[HISS] FeSc2Si2 (C2/m), (010) slab, 5.9 Å slab (remark: doubtful): workfunction = 4.05 eV
[HSE12s] Au2PdSn6 (C2/m), (100) slab, 5.0 Å slab: workfunction = 4.47 eV
[DFT-r2SCAN] P4V (C2/m), (001) slab, 14.6 Å slab: workfunction = 5.38 eV
[DFT-r2SCAN] Al5Co4Cu (P4/mmm), (110) slab, 8.0 Å slab: workfunction = 4.87 eV